Computed values

DFT-r2SCAN gives La4RuIr2 (space group C2/m) a shear modulus of elasticity of 19.7 GPa, a Young modulus of 53.8 GPa, a Poisson's ratio ν of 0.37, a ρ of 9.68 g/cm3, a bulk modulus B of 61.5 GPa and a universal anisotropy index A^U of 1.0.

r²SCAN+rVV10 predicts that C15H10BF2NO (space group P-1) has a shear modulus of elasticity of 5.8 GPa, a Young modulus of 15.3 GPa, a Poisson's ratio ν of 0.32, a ρ of 1.64 g/cm3, a bulk modulus B of 13.7 GPa and a universal anisotropy index A^U of 4.5.

DFT-r2SCAN gives CsK2PdF5 (space group P4/mbm) a shear modulus of elasticity of 16.2 GPa, a Young modulus of 41.6 GPa, a Poisson's ratio ν of 0.28, a ρ of 4.12 g/cm3, a bulk modulus B of 31.4 GPa and a universal anisotropy index A^U of 0.12.

DFT-r2SCAN predicts that intermetallic Fe2NiRh9 (space group P4/mmm) has a shear modulus of elasticity of 121 GPa, a Young modulus of 312 GPa, a Poisson's ratio ν of 0.29, a ρ of 11.4 g/cm3, a bulk modulus B of 247 GPa and a universal anisotropy index A^U of 0.68.

DFT-r2SCAN predicts that Ni2PdSb (nickel palladium antimonide) (space group Pmmn) has a shear modulus of elasticity of 35.3 GPa, a Young modulus of 99.3 GPa, a Poisson's ratio ν of 0.41, a ρ of 10.4 g/cm3, a bulk modulus B of 175 GPa and a universal anisotropy index A^U of 1.5.

DFT-r2SCAN predicts that Mg3Cu2Zn2P4 (magnesium copper zinc phosphide) (space group P-3m1) has a shear modulus of elasticity of 34.8 GPa, a Young modulus of 92.1 GPa, a Poisson's ratio ν of 0.32, a ρ of 4.22 g/cm3, a bulk modulus B of 83.7 GPa and a universal anisotropy index A^U of 1.3.

DFT-r2SCAN gives BaB2S6 (space group Cmce) a shear modulus of elasticity of 16.3 GPa, a Young modulus of 41.9 GPa, a Poisson's ratio ν of 0.28, a ρ of 3.01 g/cm3, a bulk modulus B of 27.0 GPa and a universal anisotropy index A^U of 5.8.

DFT-r2SCAN predicts that Dy3NiSi2 (dysprosium nickel silicide) (space group Pnma) has a shear modulus of elasticity of 50.8 GPa, a Young modulus of 127 GPa, a Poisson's ratio ν of 0.25, a ρ of 7.72 g/cm3, a bulk modulus B of 83.8 GPa and a universal anisotropy index A^U of 0.44.

DFT-r2SCAN predicts that IrZnGe (iridium zinc germanide) (space group P4/nmm) has a shear modulus of elasticity of 67.3 GPa, a Young modulus of 176 GPa, a Poisson's ratio ν of 0.31, a ρ of 11.5 g/cm3, a bulk modulus B of 152 GPa and a universal anisotropy index A^U of 0.32.

DFT-r2SCAN gives CaScAgAu (space group P4mm) a shear modulus of elasticity of 25.3 GPa, a Young modulus of 67.3 GPa, a Poisson's ratio ν of 0.33, a ρ of 7.40 g/cm3, a bulk modulus B of 65.6 GPa and a universal anisotropy index A^U of 0.10.

DFT-r2SCAN gives intermetallic ScZr3 (space group Imm2) a shear modulus of elasticity of 47.1 GPa, a Young modulus of 119 GPa, a Poisson's ratio ν of 0.26, a ρ of 5.60 g/cm3, a bulk modulus B of 84.4 GPa and a universal anisotropy index A^U of 0.04.

DFT-r2SCAN gives intermetallic Mg3RhSn (space group Cmcm) a shear modulus of elasticity of 34.8 GPa, a Young modulus of 90.0 GPa, a Poisson's ratio ν of 0.29, a ρ of 5.02 g/cm3, a bulk modulus B of 72.8 GPa and a universal anisotropy index A^U of 0.75.

DFT-r2SCAN gives InAsO4 (space group I41/a) a shear modulus of elasticity of 57.7 GPa, a Young modulus of 155 GPa, a Poisson's ratio ν of 0.34, a ρ of 6.45 g/cm3, a bulk modulus B of 152 GPa and a universal anisotropy index A^U of 0.71.

DFT-r2SCAN predicts that Ba2P6O17 (space group P21) has a shear modulus of elasticity of 21.7 GPa, a Young modulus of 53.5 GPa, a Poisson's ratio ν of 0.23, a ρ of 3.41 g/cm3, a bulk modulus B of 32.7 GPa and a universal anisotropy index A^U of 0.49.

DFT-r2SCAN predicts that La4ScIn3 (space group I4/mmm) has a shear modulus of elasticity of 19.9 GPa, a Young modulus of 51.4 GPa, a Poisson's ratio ν of 0.29, a ρ of 6.45 g/cm3, a bulk modulus B of 37.2 GPa and a universal anisotropy index A^U of 3.1.

DFT-r2SCAN gives Sc4CoNi2Cu (space group R-3m) a shear modulus of elasticity of 54.3 GPa, a Young modulus of 139 GPa, a Poisson's ratio ν of 0.28, a ρ of 5.47 g/cm3, a bulk modulus B of 104 GPa and a universal anisotropy index A^U of 0.00.